Computed values

Compound & Symmetry & Case & Functional & Remark & Result \\
\hline
W$_2$Mo$_2$S$_7$Se & P3m1 & vanadium substituting for molybdenum (next to 3 S and 3 Se), 16.7% V-doped & optB86b-vdW+U & doubtful & total magnetization of the cell 0.239 Bohr magnetons; largest local magnetic moment (spin contribution) 0.277 Bohr magnetons \\
BeZn$_3$S$_3$Se & P3m1 & (11$\bar{2}$0) slab, slab thickness = 7.5 Å & HSE03 & - & IP 6.47 eV \\
Bi$_2$Sb$_2$Se$_3$S$_3$ & Cm & - & PBEsol+D3 & - & calculated band gap E$_g$ 0.26 eV \\
ordered Ga$_{0.5}$Al$_{0.5}$N & P3m1 & (11$\bar{2}$0) slab, slab thickness = 7.9 Å & HSE06@PBE & - & IP 6.57 eV \\
AlN & - & cadmium substituting for aluminum, on 1 of 18 sublattice sites & PBEsol & - & substitution energy 6.01 eV \\
GaS & P6$_3$mc & neutral vacant gallium site (site 2 of 4), 48-atom supercell & PBE+D3(BJ) & - & average displacement of first-nearest-neighbor atoms away from the defect site -0.611 angstrom; maximum host-atom displacement Δr$_{max}$ 1.206 angstrom \\
quaternary Heusler VFeCoSi & - & (110) slab, slab thickness = 6.0 Å & PBE & - & mean distance to the closest neighbouring atom 2.373 angstrom; separation of the film's two opposite outermost atomic planes 4.054 angstrom; shortest interatomic contact 2.314 angstrom \\
InGa$_3$Se$_2$S$_2$ & P3m1 & lead substituting for gallium (next to 1 In and 3 Se), on 1 of 12 sublattice sites & LDA & doubtful: the moment doesn't fit the electron count, so bands are partly filled on this k-mesh & total magnetization of the cell 0.556 Bohr magnetons; largest local magnetic moment (spin contribution) 0.076 Bohr magnetons \\